{"compound": "Ni", "space_group": "Fm3̄m, no. 225", "system": "free-standing (111) nanofilm (thickness 2.2 nm), 11-layer slab", "method": "r²SCAN on rescaled PBEsol geometries", "maximum magnetic moment per atomic site [μB]": 0.80, "minimum local magnetic moment (negative if antiparallel to the largest) [μB]": 0.72, "sum of local magnetic moments per 11-atom cell [μB]": 8.32}
{"compound": "N_O with added H near the a-Al₂O₃/a-InGaZnO₄ interface", "system": "at a depth of 0.6 Å in amorphous InGaZnO₄ from interface 2", "method": "DFT-HSE06", "remark": "one site in one model", "net spin polarization N↑ − N↓ in charge state 0 [μB]": 0.00}
{"compound": "amorphous In-Zn oxide (In:Zn = 1:5)", "system": "O atom (bonded to 2 In and 1 Zn; to 2 In and 2 Zn without the defect; 1.55 Å from the defect) at interstitial H (charge +1; as a hydroxyl; nearest metals Zn at 2.3 Å, Zn at 2.4 Å, Zn at 2.5 Å, Zn at 2.6 Å and Zn at 3.1 Å)", "method": "HSE06 on r²SCAN geometries", "remark": "such values missed their lab check; a learned potential made the glass", "NQCC C_Q for ¹⁷O [MHz]": 2.99}
{"compound": "oxygen-vacancy–hydrogen complex near the interface of an amorphous ZrO₂ film on amorphous SiO₂", "system": "at a depth of 0.3 Å in amorphous ZrO₂ from interface 1", "method": "HISS", "remark": "one site in one model; a metastable level in HSE06; includes a wider rearrangement of the stack; its depth differs with its charge; the same calculation in HSE06 missed its lab check", "E(0/-1) − E_V, with E_V of amorphous ZrO₂ [eV]": 4.11}
{"compound": "reaction Rh(acac)(cod)* → Rh(CH3C(O)CHC(CH2)O)(cod)* + H* on Rh(211) precovered with 7.9 O per nm²", "system": "1.78 nm² cell, acac: acetylacetonate, cod: 1,5-cyclooctadiene", "method": "harmonic transition-state theory on r²SCAN+rVV10//rev-vdW-DF2", "remark": "the same calculation in rev-vdW-DF2 missed its lab check on clean surfaces' barriers; the slab's lower magnetic state isn't used; may be too fast, as any rise to the separated fragments isn't counted", "log10 γ (reaction probability per gas-phase collision with the surface, no blocking by the layer, 300 °C)": -0.7}
{"compound": "gas-phase protolysis Ru(C2H5)Cp(CO)2 + CH₃CH₂OH → Ru(CH₃CH₂O)(C₂H₅)(CO)₂ + CpH", "method": "transition-state theory with Eckart tunneling on r²SCAN-D4//ωB97X-D3(BJ)", "remark": "the same calculation in ωB97M-V missed its lab check on rates", "log10 k_HPL at 100 °C (k in cm³/molecule/s)": -28.4, "log10 k_HPL at 200 °C (k in cm³/molecule/s)": -25.4, "log10 k_HPL at 300 °C (k in cm³/molecule/s)": -23.6, "log10 k_HPL at 400 °C (k in cm³/molecule/s)": -22.3}
{"compound": "Si(001)-(2×1)-H surface with the in-plane lattice strained +3.0% from its unstrained value", "system": "reaction BH3(g) + H* → BH2* + H2(g) (exchange with a surface group; the two bonds swap partners) at a surface Si atom, A = 2.51 nm² per surface cell", "method": "ωB97M-V//r²SCAN+rVV10", "remark": "not checked against measurements; a higher saddle may lie on the way; the saddle covers only a later part of the step; the saddle covers only part of the step", "reverse barrier from the adsorbed products [eV]": 0.04}
{"compound": "non-crystalline In-Ga oxide of metal composition In:Ga = 1:2", "system": "H atom (neighbours Ga at 1.58 Å (which has 3 O), Ga at 2.13 Å (3 O); nearest O at 2.58 and 2.76 Å) at an O vacancy holding one H (charge 0; as H on metal; the missing O was bonded to 1 In and 2 Ga; nearest metals Ga at 1.8 Å, Ga at 1.9 Å, In at 2.5 Å, In at 3.3 Å and Ga at 3.4 Å)", "method": "DFT-r2SCAN", "remark": "not checked against measurements; a learned potential made the glass; this form is never the stable one in HSE06", "A_iso(¹H) [MHz]": 61.4, "¹H hyperfine interaction along the principal axis of weakest coupling [MHz]": 52.1, "¹H hyperfine coupling tensor principal component (intermediate in magnitude) [MHz]": 52.8, "largest-magnitude principal value of the ¹H hyperfine tensor [MHz]": 79.3}